Simulation summary

We ran rev-vdW-DF2//r2SCAN+rVV10 on the reaction HfCl4 → HfCl3* + Cl* at a full inhibitor layer of (dimethylamino)trimethylsilane (bound by SiMe3(NMe2) → SiC5H14N* + ½ H2; 1.9 per nm²), less one molecule per cell, on pristine Ru(0001) (cell footprint 1.57 nm²) (remark: not checked against measurements) and found that its saddle-point energy relative to the isolated reactants is -1.99 eV, its barrier height measured from the adsorbed state is 0.68 eV, its inhibitor-induced shift in transition-state energy (inhibited minus uninhibited surface, each at its best site) is 0.33 eV and its reaction energy with the products still adsorbed, referenced to the separated reactants is -2.43 eV. We ran ωB97M-V//PBE0-D3(BJ) on the gas-phase reaction SiH3(NHiPr) → SiH3(NH2) + propene (remark: not checked against measurements) and found that its enthalpy of reaction at 298 K is 66.0 kJ/mol, its ΔrG (298 K, 1 bar) is 16 kJ/mol, its ΔrG (500 K, 1 bar) is -20 kJ/mol and its ΔrG (700 K, 1 bar) is -55 kJ/mol. We ran r²SCAN on La_Hf point defect in a-HfO2 sandwiched by Pt(111) contacts (site in the amorphous HfO2 film with 7 O bonds, 8.9 Å from the electrode's outermost plane at interface 2, 9.9×10¹³ cm⁻²) (remark: one site in one model; the charge is unsure) and found that its defect charge state with EF aligned to the electrode Fermi level is -1 e. When a Zn atom (neighbours O at 1.93, 1.97 and 2.00 Å; H at 1.67 Å; nearest metal Zn at 2.80 Å; 1.67 Å from the defect) at interstitial H (charge -1; as H on metal; nearest metals Zn at 1.7 Å, In at 1.9 Å, Zn at 2.8 Å, Zn at 2.9 Å and Zn at 3.2 Å) in a-In–Ga–Zn–O with cation ratio In:Ga:Zn = 1:3:6 is calculated with LAK on r2SCAN geometries (remark: such values missed their lab check; a learned potential made the glass; usually not the lowest form at this charge; the sign means little, as η is near 1), the ⁶⁷Zn quadrupole coupling constant (C_Q) is 13.0 MHz and the asymmetry parameter η of the electric field gradient tensor is 0.93. We ran PBEsol on r2SCAN+rVV10 geometries on a slab model of the orthorhombic Pca21 ZrO2 (001) surface (free-standing, 6 cation layers) (polar axis along c, under +3% biaxial strain, clean surfaces labeled by the as-cut polarization) (remark: not checked against measurements) and found that its energy of the corresponding bulk at the same strain with respect to unstrained monoclinic (P21/c) bulk is 138.3 meV per cation. When the anatase polymorph of TiO2 with substitution of 2 Ti by V and 2 O by N in every 8 formula units (lowest-energy configuration found, zero stress, space group P21, axes of the ideal anatase cell with a ≤ b) is calculated with r2SCAN+rVV10 (remark: not checked against measurements), the cell length a is 3.794 angstrom, the unit-cell edge length b is 3.794 angstrom, the c is 9.343 angstrom, the cell volume divided by the number of formula units is 33.63 Å3 and the max. cell-angle deviation from 90° is 0.3 deg. When BuSH adsorbed on amorphous SiO2 with 4.1 Si-CH3 per nm² (undissociated, 0.69 molecules/nm²) is calculated with rev-vdW-DF2//r2SCAN+rVV10 (remark: not checked against measurements; one small patch, and a learned potential made the glass), the adsorption energy, defined as E(adsorbate/surface) − E(surface) − E(free adsorbate) is -0.57 eV. We ran r²SCAN on a Ga atom (bonded to 4 O; 3.64 Å from the defect) at interstitial H (charge +1; as a hydroxyl; nearest metals In at 2.5 Å, Zn at 2.5 Å, In at 2.7 Å, In at 2.7 Å and Zn at 2.7 Å) in a-In–Ga–Zn–O with cation ratio In:Ga:Zn = 1:1:2 (remark: not checked against measurements; a learned potential made the glass; without the cell's charged background, about 0.2 eV higher per unit of positive charge; with the core hole its sign may differ) and found that its initial-state chemical shift of the Ga 1s binding energy from its mean in the defect-free film is 0.06 eV and its initial-state Ga 1s core-level binding energy shift relative to the same atom in the defect-free structure is 0.06 eV. When the gas-phase dissociation Ru(cod)(CO)2⁺ → Ru(CO)2 + cod⁺ (cod: 1,5-cyclooctadiene) is calculated with ωB97M-V//ωB97X-D3(BJ) (remark: not checked against measurements), the D(0 K) is 4.98 eV. We ran r2SCAN+rVV10 on polar orthorhombic HfO2 (space group 29) with cation-site Ba at 6.25% and compensating O vacancies on 3.12% of the O sublattice ((001) film, +2% biaxial strain, Hf30Ba2O62 SQS cell, single domain, axis 1 = long axis, axis 3 ∥ P (fluorite reference)) (remark: not checked against measurements) and found that its piezoelectric strain coefficient d33,f of a clamped thin film, normal to the film plane is -6.81 pm/V. We ran HSE06 (relaxed in HSE06) + transition-state theory with r2SCAN prefactors on oxygen vacancy in 1:4:1 amorphous In-Ga-Zn oxide (In:Ga:Zn cation ratio) (174-atom cell, configuration 1) (remark: a learned potential made the glass; not checked against measurements; corrected for the glass's own relaxation; a lower path may be missing) and found that its log10 of the defect diffusion coefficient in cm²/s for charge state +2 at 100 °C is -33.2, its log10 of the defect diffusion coefficient in cm²/s for charge state +2 at 200 °C is -26.8, its log10 of the defect diffusion coefficient in cm²/s for charge state +2 at 300 °C is -22.7 and its log10 of the defect diffusion coefficient in cm²/s for charge state +2 at 400 °C is -19.7. We ran PBE0-D3(BJ) on r2SCAN+rVV10 geometries on one NO molecule in amorphous hydrogenated silicon carbide (a-SiC:H) containing 42 at.% hydrogen (Si40C44H60 model) (at the bottleneck of one simulation cell, centered 1.58 Å from the nearest atom of the unperturbed glass, shortest guest–host contact N···H 1.41 Å) (remark: not checked against measurements; the glass is a bond-switching model; the search can miss sites where the gas takes an electron or reacts; for the intact gas, which may also react with the glass; what the saddle joins is unconfirmed; the gas is partly an ion, which semilocal DFT favours; the top is approximate, as no saddle converged) and found that its Ea for permeation (highest transition state on the easiest route through the glass vs. the free gas) is 0.74 eV and its diffusion activation energy ED (maximum along the most favourable pathway through the glass, measured from the most stable site) is 0.96 eV. We ran r2SCAN+rVV10 on oxygen atom adsorbed on the clean (100) facet of ZrN (adsorbate loading of 0.73 per nm²) (remark: this method missed its lab check; the program warned about an electronic state; a bond of the surface opens) and found that its adsorption energy, defined as E(adsorbate/surface) − E(surface) − E(free adsorbate) is -6.54 eV and its binding energy relative to ½ O2 (negative = more stable than ½ O2) is -3.70 eV. We ran LAK ΔSCF on r2SCAN geometries on an O atom (of a hydroxyl; neighbours Zn at 2.03 Å (which has 4 O), In at 2.20 Å (6 O); H at 0.985 Å; 0.99 Å from the defect) at interstitial H (charge -1; as a hydroxyl; nearest metals Zn at 2.4 Å, In at 2.4 Å, In at 2.8 Å, Zn at 3.0 Å and In at 3.0 Å) in amorphous indium-zinc oxide (1:2 In:Zn) (remark: a learned potential made the glass; it may ionize in a larger cell; metals trap two of the electrons, and in HSE06 such forms are almost never as stable as charge +1; without the cell's charged background, about 0.2 eV higher per unit of positive charge) and found that its oxygen 1s core-level binding energy minus its mean value in the film without defects is 0.70 eV. We ran HSE on substitutional B on the Al site in wurtzite AlN (#186) (charge +1, spin 1/2, about Cs symmetry, nucleus: Al with 4 N at 1.86 to 1.88 Å, 1.88 Å from the atom with the most spin, mean of 2 alike) (remark: the isotropic part lacks core polarization) and found that its isotropic ²⁷Al HFCC is -28.1 MHz and its ²⁷Al anisotropic hyperfine constant b (A∥ = a + 2b) is 1.23 MHz. We ran r2SCAN + T-matrix and Boltzmann transport on interstitial Mg in zinc-blende GeSi (F-43m) (ordered model, charge +2, no free-carrier scattering, 1e20 defects/cm³, 300 K, relaxation-time approximation) (remark: this method missed its lab check on dopants that give free carriers; the real, disordered material conducts heat much less well) and found that its frequency up to which the spectral thermal conductivity integrates to 50% of κ_lat is 1.8 THz and its phonon MFP Λ at κ_cum/κL = 50% is 1000 nm. When a Zn atom (bonded to 4 O at 1.95 to 2.01 Å) in a-In–Ga–Zn–O with cation ratio In:Ga:Zn = 1:2:1 (defect-free quenched configuration #4) is calculated with LAK on r2SCAN geometries (remark: such values missed their lab check; a learned potential made the glass), the ⁶⁷Zn quadrupole coupling constant (C_Q) is -17.1 MHz. We ran r²SCAN on interstitial O in amorphous InGaZnO4 (at a site where it rests at charge 0 as a peroxide ion, with O bonded to Ga at 2.00 Å, Zn at 2.28 Å, and O bonded to Ga at 1.93 Å, Zn at 2.14 Å, In at 2.43 Å, Fermi level at the conduction band minimum, against ½O2) (remark: a learned potential made the glass; not checked against measurements, and a related check on crystals missed; a single hole may be bound too weakly; one site in one model; a lower form of another sort isn't counted) and found that its E_form, charge state -1 is 0.42 eV. When AlCl2I adsorbed on Al-terminated Al3Ta(110) is calculated with optB88-vdW//rev-vdW-DF2 (remark: the same calculation in rev-vdW-DF2 missed its lab check on binding energies), the Gibbs free energy change on adsorption (harmonic) at 200 °C and 10 Pa is -1.07 eV, the Gibbs free energy change on adsorption (harmonic) at 300 °C and 10 Pa is -0.80 eV and the Gibbs free energy change on adsorption (harmonic) at 400 °C and 10 Pa is -0.53 eV. We ran harmonic transition-state theory on r2SCAN+rVV10//rev-vdW-DF2 on the dissociation of adsorbed CHCHCHC into adsorbed CCHCHC and H on the N/Ti-terminated TiN(100) surface (remark: the same calculation in rev-vdW-DF2 missed its lab check on barriers) and found that its log10 of the forward rate coefficient in s⁻¹ at 200 °C is -2.0, its log10 of the forward rate coefficient in s⁻¹ at 300 °C is 0.5, its log10 of the forward rate coefficient in s⁻¹ at 400 °C is 2.3 and its log10 kb (s⁻¹ per site, unit coverages) at 300 °C is 9.1. When an unsupported (100) film with a thickness of 1.16 nm, made of Ir (#225) (d = 6 ML, current parallel to [001], T = 300 K) is calculated with r²SCAN (remark: not checked against measurements), the ballistic conductance per unit width at E − EF = -0.2 eV is 26.8 G₀/nm, the ballistic conductance per unit width at E − EF = -0.1 eV is 26.4 G₀/nm, the ballistic conductance per unit width at E − EF = +0.1 eV is 24.8 G₀/nm and the ballistic conductance per unit width at E − EF = +0.2 eV is 24.5 G₀/nm. When C on O's site next to Sn on Hf's site in monoclinic HfO2 (P21/c) (charge +4, at a 3-fold site of O, C1 symmetry) is calculated with HSE06 at r2SCAN's lattice, the average distance between the defect C atom and 3 neighboring O atoms is 1.280 angstrom. We ran harmonic transition-state theory on optB88-vdW//rev-vdW-DF2 on the reaction SiH2I2* → SiHI2* + H* on Ni/Si-terminated NiSi(111) precovered with 2.6 Si per nm² (1.16 nm² cell) (remark: the same calculation in rev-vdW-DF2 missed its lab check on clean surfaces' barriers; DFT didn't follow the whole path) and found that its log10 of the forward rate coefficient in s⁻¹ at 200 °C is 7.7, its log10 of the forward rate coefficient in s⁻¹ at 300 °C is 8.4, its log10 of the forward rate coefficient in s⁻¹ at 400 °C is 8.9, its log10 kb (s⁻¹ per site, unit coverages) at 300 °C is 2.7 and its log10 of the reaction probability per incident gas molecule at 300 °C is -2.4. When a stack of orthorhombic Hf0.5Zr0.5O2 between TiN(111) electrodes (at interface 2) is calculated with GGA-PBEsol (remark: one small model of the interface; the same calculation in HSE06 failed its lab check on electron barriers), the p-type Schottky barrier height (Fermi level to oxide VBM) is 3.45 eV. We ran DD-r2SCAN on Pd on Si's site in 4H-SiC (P63mc) (in its lowest form at each charge) (remark: not checked against measurements) and found that its relaxation volume ΔV_rel of the +1 charge state, Fermi energy at the valence band edge is 5.5 Å3, its Ω_rel for q = +1 with EF at the conduction-band minimum is 6.0 Å3, its strain derivative of the defect formation energy, dE_f/dε, for biaxial tension in the (001) plane, q = +1, EF at the VBM is -108 meV/% and its strain derivative of the defect formation energy under uniaxial tension along [100], charge state +1, Fermi level at the VBM is -43 meV/%. When W-substitutional Ga in freestanding ML 2H-WSe2 is calculated with r2SCAN+rVV10, the preferred charge state when the Fermi level lies at the middle of the band gap is 0.00 e. When the gas-phase dissociation RuMeF2 → RuF2 + CH3 is calculated with B2GP-PLYP-D3(BJ)//ωB97X-D3(BJ) (remark: not checked against measurements), the ΔE_diss(0 K) is 1.96 eV. We ran r2SCAN+rVV10 on HfO2:Si (Pca2₁, Si on 6.25% of cation sites) ((001)-oriented film at -1% biaxial strain, single Hf30Si2O64 special quasirandom structure) and found that its average Bader charge of Si is 3.30 e, its average Bader charge of Hf is 2.73 e and its average Bader charge of O is -1.38 e. When the reaction Mo(CH2CHCH2)Cp(CO)2* → Mo(CH2CHCH)Cp(CO)2* + H* on Mo(110) precovered with 1.7 CH2CHCH2 per nm² (1.75 nm² of surface per periodic cell) is calculated with RPBE//rev-vdW-DF2, the transition-state energy relative to the gas-phase reactant is -1.25 eV and the transition-state energy relative to that on the clean surface, both referenced to the gas phase is 0.22 eV. When substitutional Ni on the In site in c-In2O3 (charge +1, on the In site with 6 O at 2.18 Å, atom: O with 1 Ni at 1.94 Å and 3 In at 2.21 to 2.27 Å, 1.9 Å from the defect) is calculated with r²SCAN, the ground-state q_Bader(O) is -1.13 e and the Bader charge difference Δq of O (defective minus pristine crystal) is 0.16 e. We ran LC-ωPBE-D3(BJ)/SMD//B3LYP-D4 with no outer waters on the aqueous conversion of C2H6O7P2²⁻ (singlet, protonated at alcohol O and phosphoryl O ×2) to C2H6O7P2²⁻ (singlet, closed by a hydrogen bond from an acidic OH to another of its oxygens, protonated at alcohol O and phosphoryl O ×2) (ligand, in any protonation state: 1-hydroxyethane-1,1-diphosphonate) (remark: not checked against measurements) and found that its ΔG°(25 °C) is -18.7 kJ/mol. When P on Al's site in GaAl7N8 (Cm) (an ordered alloy, on the 4b site with 4 N neighbours at a mean 1.89 Å) is calculated with HSE, the distance between P and its nearest neighbor N in the +2 charge state is 1.68 angstrom, the displacement of P from the lattice site in charge state +2 is 0.01 angstrom, the distance between P and its nearest neighbor N in the 0 charge state is 1.76 angstrom, the displacement of P from the lattice site in charge state 0 is 0.09 angstrom, the distance between P and its nearest neighbor N in the -2 charge state is 1.82 angstrom and the displacement of P from the lattice site in charge state -2 is 0.58 angstrom.